Mg₃PN (space group Pm3̄m) was studied in the Wannier-Mott model (on r2SCAN's masses and permittivity), where its calculated excitonic binding energy entering the optical bandgap equals 0.03 eV. La₃Cu₃Sb₄ (space group I4̄3d) was studied in the Wannier-Mott model (on r2SCAN's masses and permittivity), where its calculated excitonic binding energy entering the optical bandgap equals 0.01 eV. Within the Wannier-Mott model (on r2SCAN's masses and permittivity), NaBaP (space group P6̄2m) (remark: by the Wannier-Mott model) is found to have a calculated excitonic binding energy entering the optical bandgap of 0.05 eV. Within the Wannier-Mott model (on r2SCAN's masses and permittivity), NaIn₄Br₅ (space group Immm) (remark: by the Wannier-Mott model) is found to have a calculated excitonic binding energy entering the optical bandgap of 0.06 eV. Within the Wannier-Mott model (on r2SCAN's masses and permittivity), CsAgH₂ (space group I4̄2d) (remark: by the Wannier-Mott model) is found to have a calculated excitonic binding energy entering the optical bandgap of 0.10 eV. LuGaN₂ (space group P3m1) was studied in the Wannier-Mott model (on r2SCAN's masses and permittivity), where its calculated excitonic binding energy entering the optical bandgap equals 0.04 eV. Within the Wannier-Mott model (on r2SCAN's masses and permittivity), CoPS (space group Pca2₁) is found to have a calculated excitonic binding energy entering the optical bandgap of 0.03 eV.